With rev-vdW-DF2//r2SCAN+rVV10, we obtain for dichlorobis(cyclopentadienyl)hafnium adsorbed on a full inhibitor layer of aniline (bound by aniline → C6H6N* + ½ H2; 2.0 per nm²) on bare W(110) surface (simulation cell cross-section 1.48 nm²) (remark: not checked against measurements) a molecular adsorption energy, E(surface + molecule) − E(surface) − E(molecule) of -0.89 eV.
With rev-vdW-DF2//r2SCAN+rVV10, we obtain for (diisopropylamino)silane adsorbed on bare Ru(0001) surface (simulation cell cross-section 1.01 nm²) (remark: this method missed its lab check on desorption; a lower, reacted state exists) a molecular adsorption energy, E(surface + molecule) − E(surface) − E(molecule) of -0.83 eV.